| formula | space group | theory | result |
|---|---|---|---|
| K₂Tl₂PtO₆ | #12 | r2SCAN | electron effective mass at 3° from [10−1] 0.63 m_e; electron effective mass along [010] 0.67 m_e; electron effective mass at 3° from [101] 0.68 m_e |
| C₇H₇CuINO | #19 | r2SCAN+rVV10 | a-axis electron effective mass 5.5 m_e; electron effective mass along [010] 13 m_e; electron mass parallel to the c-axis 34 m_e |
| potassium hexafluorovanadate(V) (KVF₆) | #148 | r2SCAN | m_e* (∥ ab) 26 m_e; electron mass parallel to the c-axis 34 m_e |
| AgMnScCl₆ | #163 | r2SCAN+U | m_e* (∥ ab) 3.1 m_e; electron mass parallel to the c-axis 2.3 m_e |
| cobalt niobate (CoNb₂O₆) | #12 | r2SCAN+U | electron effective mass at 3° from [101] 0.83 m_e; electron effective mass along [010] 2.4 m_e; electron effective mass at 10° from [10−1] 7.1 m_e |
| NaCrTi₂O₆ | #15 | r2SCAN+U | electron effective mass along [010] 4.8 m_e; electron effective mass along a direction 17° from [001] 6.6 m_e; electron mass in a direction 17° away from the perpendicular to the b–c plane 12 m_e |
| BaCaCdSe₃ | #63 | r2SCAN+rVV10 | a-axis electron effective mass 0.26 m_e; electron mass parallel to the c-axis 0.40 m_e; electron effective mass along [010] 0.50 m_e |
| Cs₂RbInO₃ | #12 | r2SCAN+rVV10 | electron effective mass along [010] 0.38 m_e; electron effective mass at 5° from [101] 0.39 m_e; electron effective mass at 3° from [10−1] 0.55 m_e |
| C₁₂H₁₆Cl₂N₂Si | #2 | r2SCAN+rVV10 | electron effective mass at 10° from [10−1] 4.2 m_e; electron effective mass m* along a direction tilted 10° from the reciprocal axis b* 22 m_e; electron mass 21° off the a-axis 39 m_e |
| K3Eu(PO4)2 | P21/m | r2SCAN | electron effective mass along [010] 11 m_e; electron mass parallel to the c-axis 13 m_e |
| TlAg₂NiF₈ | #10 | r2SCAN+U | m_e* along [101] 5.2 m_e; electron effective mass along [010] 7.0 m_e |
| A-type Y2O3 | P-3m1 | r2SCAN | m_e* (∥ ab) 0.77 m_e; electron mass parallel to the c-axis 1.1 m_e |
| TlCoCl₄ | #2 | r2SCAN+U+rVV10 | m_e* along [11−1] 4.8 m_e |
| AgAlGeO₄ | #82 | r2SCAN | m_e* (∥ ab) 0.41 m_e; electron mass parallel to the c-axis 0.42 m_e |
| Sr₂TmWO₆ | #12 | r2SCAN+U | electron mass in a direction 4° away from the perpendicular to the b–c plane 0.68 m_e; electron mass transverse to that direction 1.3 m_e |
| NaPbInF₆ | #102 | r2SCAN | m_e* (∥ ab) 1.1 m_e; electron mass parallel to the c-axis 4.2 m_e |
| C₁₃H₁₈N₄O₃S | #2 | r2SCAN+rVV10 | electron mass 11° off the a-axis 2.2 m_e; effective electron mass at 11° to the ab-plane normal 9.9 m_e; electron effective mass m* along a direction tilted 6° from the reciprocal axis b* 33 m_e |
| AgB₂O₄ | #122 | r2SCAN | m_e* (∥ ab) 9.3 m_e; electron mass parallel to the c-axis 31 m_e |
| AgBi₅Nb₄O₁₈ | #8 | r2SCAN | electron effective mass at 21° from [10−1] 0.82 m_e; electron effective mass at 21° from [101] 1.5 m_e |
| C₁₂H₅N₅O₂S₆ | #2 | r2SCAN+rVV10 | electron effective mass m* along a direction tilted 12° from the reciprocal axis b* 3.3 m_e; electron effective mass along a direction 16° from [001] 6.4 m_e; electron mass in a direction 12° away from the perpendicular to the b–c plane 44 m_e |
| C₆H₆B₂O₄F₂ | #2 | r2SCAN+rVV10 | m_e* at 18° from b 0.81 m_e; effective electron mass at 16° to the ab-plane normal 1.3 m_e; electron mass in a direction 9° away from the perpendicular to the b–c plane 1.8 m_e |
| Cs₂Rb₂V₂O₇ | #12 | r2SCAN | electron effective mass along [010] 3.9 m_e; electron mass in a direction 8° away from the perpendicular to the b–c plane 4.5 m_e; electron effective mass along a direction 8° from [001] 8.5 m_e |
| Cs₆Bi₄O₉ | #2 | r2SCAN | m_e* along [1−10] 0.51 m_e; electron effective mass at 14° from [10−1] 10 m_e; electron effective mass at 10° from [111] 15 m_e |
| La4VOSe6 | P63mc | r2SCAN | m_e* (∥ ab) 6.9 m_e; electron mass parallel to the c-axis 2.7 m_e |
| Cs₂NbBr₂Cl₄ | #139 | r2SCAN+rVV10 | m_e* (∥ ab) 3.2 m_e; electron mass parallel to the c-axis 2.9 m_e |
| CsLiReBr₆ | #163 | r2SCAN+rVV10 | m_e* (∥ ab) 6.7 m_e; electron mass parallel to the c-axis 48 m_e |
| Pu₃PN₃ | #148 | r2SCAN | m_e* (∥ ab) 4.2 m_e; electron mass parallel to the c-axis 2.3 m_e |
| LaMgB₃O₇ | #67 | r2SCAN | electron mass parallel to the c-axis 1.2 m_e; electron effective mass along [010] 9.4 m_e; a-axis electron effective mass 19 m_e |
| PbCd₄O₅ | #87 | r2SCAN | m_e* (∥ ab) 1.3 m_e; electron mass parallel to the c-axis 0.59 m_e |
| Ba7Ca2Mn3V2O20 | R-3m | r2SCAN+U | m_e* (∥ ab) 5.7 m_e |
| Y2CoMnO6 | P21/c | r2SCAN+U | electron effective mass along [010] 1.9 m_e; effective electron mass along c* 2.1 m_e; a-axis electron effective mass 4.4 m_e |
| ferric arsenate (FeAsO₄) | #181 | r2SCAN+U | m_e* (∥ ab) 47 m_e |